{"compound": "orthorhombic Mg₂ZnCdPt₂O₈", "space_group": "Imm2", "method": "PBEsol", "effective mass of electrons [m₀]": 0.47}
{"compound": "W3MoS2Se6", "space_group": "P3m1", "system": "+0.75% biaxial strain in the (0001) plane", "method": "r2SCAN+D3(BJ)", "mean atomic volume [A^3/atom]": 20.1}